r²SCAN gives Pb2Si7Ge (space group Cm) an average nearest-neighbor distance around Si (CN = 4) of 2.434 Å and an average nearest-neighbor distance around Ge (CN = 4) of 2.596 Å. r²SCAN predicts that a (010) film of FeCo2B (about 10 Å thick, with Ni for the outermost Co) has a mean density of states in a window of roughly ±0.2 eV centred on E$_{F}$ of 0.620 states/eV per atom, a spin polarisation of the electronic states near the Fermi level of -52.62 % and a highest spin moment of any atom of 2.826 μ_B. HSE06 predicts that the (11$\bar{2}$0) surface plane of Cd$_{4}$ZnS$_{4}$Se (space group R3m) (8.2 Å film) has an E$_{vac}$ − E$_{CBM}$ of 3.89 eV. r²SCAN gives NiNb$_{2}$S$_{4}$TeSe (space group P$\bar{1}$) (remark: doubtful: it includes the strain energy of another functional's geometry) an energy relative to the composition-weighted average of NiNb$_{2}$S$_{4}$Se$_{2}$ and NiNb$_{2}$S$_{4}$Te$_{2}$ in their C2/m forms of -0.925 meV atom⁻¹. MS0 predicts that the (010) surface of Ca3YHf2As6 (space group C2/m) (5.9 Å film) has a mean density of states in a window of roughly ±0.2 eV centred on E$_{F}$ of 0.443 states/eV per atom. r²SCAN predicts that Y$_{2}$Lu$_{2}$S$_{3}$O$_{4}$ (space group Amm2) has an enthalpy of formation of -3.18 eV atom⁻¹. optPBE-vdW predicts that SiTe (space group Cmc2$_{1}$) has a calculated lowest direct bandgap of 0.338 eV. HSE06 predicts that a (101)-oriented film of YAuBi$_{2}$ (about 8 Å thick ({112} on the underlying tetragonal axes), with Sn for the outermost Bi) has a work function of 4.42 eV. GGA-PBEsol predicts that the (1 0 1) surface plane of Tl$_{2}$MnCl$_{2}$Br$_{4}$ (space group I4/mmm) (17.1 Å film) has an ionization energy of 6.41 eV. r²SCAN gives Sb substituting for Se in Gd5Se2O10Br3 (space group C2/m) (1 in 4) a M$_{tot}$ per cell of 71 μ_B and a highest spin moment of any atom of 6.925 μ_B. HSE06 gives a neutral Al monovacancy in BaGaAl (space group P3m1) (54-atom cell) a mean density of states in a window of roughly ±0.4 eV centred on E$_{F}$ of 0.482 states/eV per atom. HSE06 gives a neutral As monovacancy (next to 4 Al) in Ga$_{3}$Al$_{5}$P$_{4}$As$_{4}$ (space group R3m) (48-atom cell) a calculated energy of the lowest unoccupied state relative to the highest occupied state of 0.000 eV. r²SCAN gives an Au-for-Mg substitution (10-fold site) in BaMg$_{8}$Al$_{4}$ (space group I4/mmm) (1 in 32) a unit-cell parameter a of 9.998 Å, a unit cell dimension c of 5.763 Å, a mean distance between the dopant and its 10 nearest neighbours of 2.951 Å and a relative variation of the volume per atom of -1.163 %. MEAM (force field) gives the (11$\bar{2}$0) surface plane of Co (space group P6/mmm) (9.7 Å film) a specific surface energy of 2.09 J/m^2. In experiments on Co (phase not stated), the mean surface energy is 2.282 J/m² (high temperature, printed temperature unit doubtful). HSE06 predicts that Mg substituting for Ag in WPt6Ag (space group P4/mmm) (1 in 4) has a substitution energy E$_{sub}$ of -2.59 eV. r²SCAN predicts that an Y-for-Sr substitution (site 1 of 2) in Sr$_{2}$Bi$_{2}$O$_{7}$ (space group Imma) (1 in 8) has a substitution energy E$_{sub}$ of -2.54 eV.